Simulation summary

When Ra2SrReO6 [R-3] is calculated with r2SCAN, the mean Bader atomic volume of radium is 26.8 Å3, the mean Bader atomic volume of strontium is 15.2 Å3, the mean Bader atomic volume of rhenium is 9.2 Å3 and the mean Bader atomic volume of oxygen is 14.1 Å3.

When Cu2Au3Zn3 [P-62m] is calculated with r2SCAN, the mean Bader atomic volume of copper is 11.6 Å3, the mean Bader atomic volume of gold is 20.2 Å3 and the mean Bader atomic volume of zinc is 12.8 Å3.

We ran r2SCAN on AgZnIn2 [R-3m] and found that its mean Bader atomic volume of silver is 20.8 Å3, its mean Bader atomic volume of zinc is 18.0 Å3 and its mean Bader atomic volume of indium is 21.8 Å3.

We ran r2SCAN on Ca3Zn6Ge5 [Pmmn] and found that its mean Bader atomic volume of calcium is 14.3 Å3, its mean Bader atomic volume of zinc is 16.7 Å3 and its mean Bader atomic volume of germanium is 25.4 Å3.

When LaMgCu4 [F-43m] is calculated with r2SCAN, the mean Bader atomic volume of lanthanum is 21.3 Å3, the mean Bader atomic volume of magnesium is 6.9 Å3 and the mean Bader atomic volume of copper is 17.6 Å3.

We ran r2SCAN on DyV6Sn6 [P6/mmm] and found that its mean Bader atomic volume of dysprosium is 16.6 Å3, its mean Bader atomic volume of vanadium is 13.0 Å3 and its mean Bader atomic volume of tin is 24.1 Å3.

When FrCuF5 [Immm] is calculated with r2SCAN, the mean Bader atomic volume of francium is 37.2 Å3, the mean Bader atomic volume of copper is 6.4 Å3 and the mean Bader atomic volume of fluorine is 14.5 Å3.

When Ca3Er2UN6 [C2/m] is calculated with r2SCAN, the mean Bader atomic volume of calcium is 12.2 Å3, the mean Bader atomic volume of erbium is 13.3 Å3, the mean Bader atomic volume of uranium is 15.1 Å3 and the mean Bader atomic volume of nitrogen is 15.9 Å3.

When Y2NiSi [P21/m] is calculated with r2SCAN, the mean Bader atomic volume of yttrium is 16.9 Å3, the mean Bader atomic volume of nickel is 23.8 Å3 and the mean Bader atomic volume of silicon is 28.2 Å3.

We ran r²SCAN+rVV10 on LiLaBi [P63/mmc] and found that its mean Bader atomic volume of lithium is 3.9 Å3, its mean Bader atomic volume of lanthanum is 27.2 Å3 and its mean Bader atomic volume of bismuth is 49.6 Å3.

When Ba2Pd3AuSn4 [P-4m2] is calculated with r2SCAN, the mean Bader atomic volume of barium is 26.3 Å3, the mean Bader atomic volume of palladium is 24.2 Å3, the mean Bader atomic volume of gold is 26.3 Å3 and the mean Bader atomic volume of tin is 24.3 Å3.

When Ba7Al4Si9 [Fmm2] is calculated with r2SCAN, the mean Bader atomic volume of barium is 29.2 Å3, the mean Bader atomic volume of aluminum is 13.7 Å3 and the mean Bader atomic volume of silicon is 33.8 Å3.

We ran r2SCAN on La8RuAl2 [C2/m] and found that its mean Bader atomic volume of lanthanum is 28.8 Å3, its mean Bader atomic volume of ruthenium is 31.6 Å3 and its mean Bader atomic volume of aluminum is 36.1 Å3.

We ran r2SCAN on Hf4N3S [P63/mmc] and found that its mean Bader atomic volume of hafnium is 11.8 Å3, its mean Bader atomic volume of nitrogen is 12.2 Å3 and its mean Bader atomic volume of sulfur is 19.3 Å3.

When Ca6P2NBr3 [C2/m] is calculated with r²SCAN+rVV10, the mean Bader atomic volume of calcium is 14.1 Å3, the mean Bader atomic volume of phosphorus is 37.2 Å3, the mean Bader atomic volume of nitrogen is 23.2 Å3 and the mean Bader atomic volume of bromine is 37.2 Å3.

When Ni4Rh3 [I4/mmm] is calculated with r2SCAN, the mean Bader atomic volume of nickel is 10.8 Å3 and the mean Bader atomic volume of rhodium is 14.0 Å3.

We ran r2SCAN on Fe2Rh [I4/mmm] and found that its mean Bader atomic volume of iron is 11.1 Å3 and its mean Bader atomic volume of rhodium is 16.3 Å3.

When TbCoO3 [Pnma] is calculated with r²SCAN+U, the mean Bader atomic volume of terbium is 12.8 Å3, the mean Bader atomic volume of cobalt is 7.1 Å3 and the mean Bader atomic volume of oxygen is 10.5 Å3.

When Ba2ZrS4 [P21/m] is calculated with r²SCAN+rVV10, the mean Bader atomic volume of barium is 27.6 Å3, the mean Bader atomic volume of zirconium is 14.4 Å3 and the mean Bader atomic volume of sulfur is 35.1 Å3.

We ran r2SCAN on LaY15O24 [C2] and found that its mean Bader atomic volume of lanthanum is 19.1 Å3, its mean Bader atomic volume of yttrium is 13.0 Å3 and its mean Bader atomic volume of oxygen is 16.3 Å3.

When Pt2Cu3Au [P4/mmm] is calculated with r2SCAN, the mean Bader atomic volume of platinum is 17.1 Å3, the mean Bader atomic volume of copper is 10.3 Å3 and the mean Bader atomic volume of gold is 17.6 Å3.

We ran r²SCAN+U+rVV10 on MnF4 [C2/c] and found that its mean Bader atomic volume of manganese is 6.3 Å3 and its mean Bader atomic volume of fluorine is 12.7 Å3.

When NaFeI4 [I-4] is calculated with r²SCAN+U+rVV10, the mean Bader atomic volume of sodium is 11.4 Å3, the mean Bader atomic volume of iron is 14.3 Å3 and the mean Bader atomic volume of iodine is 55.5 Å3.

We ran r2SCAN on Cu8Ga2Al [C2/m] and found that its mean Bader atomic volume of copper is 12.7 Å3, its mean Bader atomic volume of gallium is 13.1 Å3 and its mean Bader atomic volume of aluminum is 7.2 Å3.